DFT results

At the optB88-vdW//rev-vdW-DF2 level, (111)-oriented Al3Sc with Al(CH3CH(CH2)CH3)2I adsorbed on its Al/Sc-terminated surface (remark: the same calculation in rev-vdW-DF2 missed its lab check on binding energies; an adsorbate has partly split; some starts fell apart, so it may be short-lived) shows a G_ads (harmonic), 10 Pa, 200 °C of -0.65 eV, a G_ads (harmonic), 10 Pa, 300 °C of -0.35 eV and a G_ads (harmonic), 10 Pa, 400 °C of -0.05 eV.
At the DFT-HSE06 level, substitutional La_Hf in a TiN(111)/o-Hf0.5Zr0.5O2/TiN(111) stack (7.7 Å into the orthorhombic Hf0.5Zr0.5O2 from the electrode's terminating plane at interface 2, site bound to 7 O atoms, 6.3×10¹³/cm²) (remark: one site in one model; run without spin) shows a defect-to-electrode electron transfer (Bader charge analysis) of 0.00, a shortest bond length of the La atom, to O of 2.26 Å and a net atomic charge of La from Bader analysis of 2.19 e.
According to r²SCAN+rVV10, bulk monoclinic (P21/c) ZrO2 (clamped to the polar phase's lattice in its (001) plane, twofold axis a along the polar phase's long axis) (remark: not checked against measurements) has an edge a of its 12-atom cell of 5.269 Å, an edge b of its 12-atom cell of 5.059 Å and an edge c of its 12-atom cell of 5.269 Å.
At the scalar-relativistic Hartree-Fock level, an isolated neutral Sc–Fe atom pair (zero of energy at infinitely separated atoms, lowest electronic state obtained) (remark: not checked against measurements) shows a potential energy of interaction with the atoms 0.2 Å apart of 10235.5 eV, a potential energy of interaction with the atoms 0.25 Å apart of 6330.0 eV, a potential energy of interaction with the atoms 0.3 Å apart of 4059.3 eV, a potential energy of interaction with the atoms 0.35 Å apart of 2717.7 eV, a potential energy of interaction with the atoms 0.4 Å apart of 1901.4 eV and a potential energy of interaction with the atoms 0.45 Å apart of 1384.7 eV.
At the r²SCAN+rVV10 level, the reaction In(dmae)* + Hdmae(g) → In(dmae)2* + H* (on O) (dmae = 2-dimethylaminoethoxide) at a top In atom (originally bonded to 5 O) on bare bixbyite In2O3(111) (1.78 nm² cell) (remark: not checked against measurements; a state may be metastable) shows a reaction energy of ligand uptake of -0.95 eV.
At the optB86b-vdW level, an antiparallel bilayer of BN in Ab Cb stacking (bottom-up stacking notation, uppercase anions) (remark: not checked against measurements; sensitive to the choice of valence shells) shows an energy relative to Ab Ba stacking of 3.80 meV per unit cell and an interlayer gap Δz between the interfacial atomic planes of 3.301 Å.
At the PBEsol at r²SCAN's lattice level, the V_{N}-Si_{N} associate in beta-Si3N4 (charge state +1, C1 symmetry) shows a length of the defect's Si-N bond of 1.946 Å.
At the PBEsol on r²SCAN geometries level, the point defect Cu_{i} in Zr in P63/mmc (remark: not checked against measurements) shows an E_sol(Cu) vs. bulk Cu of 1.54 eV.